Formula, Symmetry, Case, Theory, Remark, Result, experimental value
Al2PBi, I-42d, "Ge substituting for P, 1 in 8", DFT (PBEsol), -, calculated largest spacing between adjacent energy levels near the Fermi level 0.625 eV; calculated HOMO-LUMO energy gap ΔEHL 0.000 eV, -
ScZnGaO4, "Imma, orthorhombic", "Cd_Ga, 1 in 4", HSE06 hybrid DFT, -, calculated largest spacing between adjacent energy levels near the Fermi level 2.937 eV; net spin magnetisation per cell 1 μB; largest on-site spin moment 0.169 μB, -
alpha-Zn3P2, -, "Se_P (site 2 of 3), 1 in 16", DFT (PBEsol), -, calculated largest spacing between adjacent energy levels near the Fermi level 0.292 eV; calculated HOMO-LUMO energy gap ΔEHL 0.000 eV, undoped Zn3P2 (P42/nmc): band gap 1.5 eV
Pb3SnO6, "R-3, rhombohedral", -, r2SCAN meta-GGA, -, calculated largest spacing between adjacent energy levels near the Fermi level 1.140 eV; calculated HOMO-LUMO energy gap ΔEHL 1.140 eV, -
GaAl5N6, "Amm2, orthorhombic", "neutral V_N (site 2 of 6), 48-atom cell", sX-LDA, -, calculated largest spacing between adjacent energy levels near the Fermi level 2.231 eV; calculated HOMO-LUMO energy gap ΔEHL 0.561 eV; net spin magnetisation per cell 1 μB; largest on-site spin moment 0.099 μB, -
NiRe2O8, "P-3m1, trigonal", "W_Re, 1 in 6", LDA+U, -, calculated largest spacing between adjacent energy levels near the Fermi level 2.785 eV; calculated HOMO-LUMO energy gap ΔEHL 0.000 eV, -
Ag2Bi2O2SSe, P4mm, "Sb substituting for Bi (site 2 of 2), 1 in 8", HSE06+D3(BJ), -, calculated largest spacing between adjacent energy levels near the Fermi level 1.155 eV; calculated HOMO-LUMO energy gap ΔEHL 1.155 eV, -
α-rhombohedral B, -, -, HSE06 hybrid DFT, -, calculated largest spacing between adjacent energy levels near the Fermi level 2.116 eV; calculated HOMO-LUMO energy gap ΔEHL 2.116 eV, "B (β, R-3m): band gap 1.53 eV (direct)"
Rb4Zn2PbSn, "Amm2, orthorhombic", "neutral V_Rb (site 1 of 2), 32-atom cell", PBE0, -, calculated largest spacing between adjacent energy levels near the Fermi level 0.573 eV; largest on-site spin moment 0.069 μB, -
CsNaHgTe2, I-4m2, -, DFT (PBEsol), -, calculated largest spacing between adjacent energy levels near the Fermi level 0.344 eV; calculated HOMO-LUMO energy gap ΔEHL 0.344 eV, -
LiLa2FeO6, R-3, "Pd substituting for Fe, 1 in 4", AM05, not the ground state, calculated largest spacing between adjacent energy levels near the Fermi level 0.721 eV; calculated HOMO-LUMO energy gap ΔEHL 0.000 eV, -
CsRbAgSb, "P21/m, monoclinic", "neutral V_Sb, 32-atom cell", DD-r²SCANH, -, calculated largest spacing between adjacent energy levels near the Fermi level 0.877 eV; largest on-site spin moment 0.031 μB, -
RbK2Bi, Fm-3m, -, HSEsol, -, calculated largest spacing between adjacent energy levels near the Fermi level 0.780 eV; calculated HOMO-LUMO energy gap ΔEHL 0.780 eV, -
ordered CdS0.75Se0.25, "Pm, monoclinic", -, r2SCAN meta-GGA, -, calculated largest spacing between adjacent energy levels near the Fermi level 1.393 eV; calculated HOMO-LUMO energy gap ΔEHL 1.393 eV, -
NaCuClI, "P3m1, trigonal", -, HSE06 hybrid DFT, -, calculated largest spacing between adjacent energy levels near the Fermi level 3.031 eV; calculated HOMO-LUMO energy gap ΔEHL 3.031 eV, -
ilmenite-type CuVO3, "R-3, rhombohedral", "Sb_V, 1 in 8", DD-r²SCANH, -, calculated largest spacing between adjacent energy levels near the Fermi level 0.819 eV; calculated HOMO-LUMO energy gap ΔEHL 0.819 eV, -
ferroelectric LiNbO3, R3c, -, HISS, -, calculated largest spacing between adjacent energy levels near the Fermi level 5.900 eV; calculated HOMO-LUMO energy gap ΔEHL 5.900 eV, band gap 4.0 eV (approximate value)
chalcopyrite CdSiAs2, "I-42d, tetragonal", -, PBEsol+U, -, calculated largest spacing between adjacent energy levels near the Fermi level 0.555 eV; calculated HOMO-LUMO energy gap ΔEHL 0.555 eV, band gap 1.51 eV (chalcopyrite)
AgAlO2, P63/mmc, -, HSE06 hybrid DFT, -, calculated largest spacing between adjacent energy levels near the Fermi level 2.836 eV; calculated HOMO-LUMO energy gap ΔEHL 2.836 eV, "AgAlO2 (orthorhombic β, Pna21): band gap 2.95 eV"
ZnIn2MnO6, "R3, rhombohedral", "Pb_In (site 1 of 2), 1 in 8", HSE06 hybrid DFT, -, calculated largest spacing between adjacent energy levels near the Fermi level 1.468 eV; calculated HOMO-LUMO energy gap ΔEHL 1.084 eV; net spin magnetisation per cell 11 μB; largest on-site spin moment 2.779 μB, -
Ca2VO3, "Immm, orthorhombic", "Cl_O (site 1 of 2), 1 in 24", DD-r²SCANH, -, calculated largest spacing between adjacent energy levels near the Fermi level 1.927 eV; calculated HOMO-LUMO energy gap ΔEHL 1.927 eV; net spin magnetisation per cell 1 μB; largest on-site spin moment 2.849 μB, -
Li5ReO6, C2/m, "Cd substituting for Li (site 1 of 3), 1 in 20", HSE12s, -, calculated largest spacing between adjacent energy levels near the Fermi level 2.462 eV; calculated HOMO-LUMO energy gap ΔEHL 0.110 eV; net spin magnetisation per cell 1 μB; largest on-site spin moment 0.275 μB, -
Ga4P2AsSb, "P2221, orthorhombic", "Si_As, 1 in 4", HSE06 hybrid DFT, -, calculated largest spacing between adjacent energy levels near the Fermi level 1.117 eV; calculated HOMO-LUMO energy gap ΔEHL 0.000 eV, -
CdAl2S3Se, P1, "neutral Cd vacancy, 35-atom cell", r²SCAN-L, -, calculated largest spacing between adjacent energy levels near the Fermi level 1.680 eV; calculated HOMO-LUMO energy gap ΔEHL 1.680 eV, -
AlBN2, P-4m2, -, LMBJ, -, calculated largest spacing between adjacent energy levels near the Fermi level 4.254 eV; calculated HOMO-LUMO energy gap ΔEHL 4.254 eV, -
SnGe5Se5Te, "P3m1, trigonal", "neutral Ge_Te, 48-atom cell", HSE06 hybrid DFT, -, calculated largest spacing between adjacent energy levels near the Fermi level 0.208 eV; calculated HOMO-LUMO energy gap ΔEHL 0.000 eV, -
KCuS, "Pnma, orthorhombic", "Cd_Cu, 1 in 8", HSE06 hybrid DFT, -, calculated largest spacing between adjacent energy levels near the Fermi level 1.658 eV; calculated HOMO-LUMO energy gap ΔEHL 0.602 eV; net spin magnetisation per cell 1 μB; largest on-site spin moment 0.162 μB, -
HfGeO4, "C2/c, monoclinic", "Na_Hf, 1 in 4", HSE06 hybrid DFT, -, calculated largest spacing between adjacent energy levels near the Fermi level 2.881 eV; calculated HOMO-LUMO energy gap ΔEHL 1.901 eV; net spin magnetisation per cell 3 μB; largest on-site spin moment 0.651 μB, -
Cd5Hg3S4Se4, "R3m, rhombohedral", "neutral Hg_i, 48-atom cell", HSE06 hybrid DFT, -, calculated largest spacing between adjacent energy levels near the Fermi level 0.654 eV; calculated HOMO-LUMO energy gap ΔEHL 0.654 eV, -
H8CdCuO4Cl4, P-1, "S substituting for O (2-fold site), 1 in 8", HLE16, -, calculated largest spacing between adjacent energy levels near the Fermi level 3.992 eV; calculated HOMO-LUMO energy gap ΔEHL 0.658 eV, -
ScBi2S4Cl, "C2/m, monoclinic", -, HSE06 hybrid DFT, -, calculated largest spacing between adjacent energy levels near the Fermi level 2.650 eV; calculated HOMO-LUMO energy gap ΔEHL 2.650 eV, -
CsAgCdTe2, "I-4m2, tetragonal", "Bi_Te, 10% Bi", HSE12s, -, calculated largest spacing between adjacent energy levels near the Fermi level 0.914 eV; calculated HOMO-LUMO energy gap ΔEHL 0.605 eV; net spin magnetisation per cell 1 μB; largest on-site spin moment 0.298 μB, -